C12H14CaN4O8 (No. 15) / r2SCAN+rVV10 / hole effective mass along [100]: 2.0 m₀ / mh* along b: 2.3 m₀
ordered Mg0.5Zn0.5 (No. 63) / r²SCAN / atomic volume: 17.7 Å³/atom